[r2SCAN] Al₃O₃N(01-12) (R-3m, no. 166): ionization energy = 5.50 eV